DFT results

Zn₂PtO₄ in P4₁22
functional: HSE06
calculated E_gap: 3.51 eV

LiGaP₂S₆ in R3
functional: r2SCAN
calculated E_gap: 2.25 eV

CaGaAl₃ON₄ in R3m
functional: DD-r²SCANH with spin-orbit coupling
calculated E_gap: 5.37 eV

BeInAlSiAs₄ in I-4
functional: HSE06
calculated E_gap: 1.72 eV

Sr₆Mn₅O₁₆ in Cmce
functional: r²SCAN+U
calculated E_gap: 2.65 eV

CuMgCdInTe4 in I-4
functional: r²SCAN+rVV10
calculated E_gap: 1.05 eV

Hf₂TeO₆ in P2₁/c
functional: r²SCAN+D4
calculated E_gap: 3.47 eV

Sb₂Te₂S in R-3m
functional: HSE06
calculated E_gap: 0.46 eV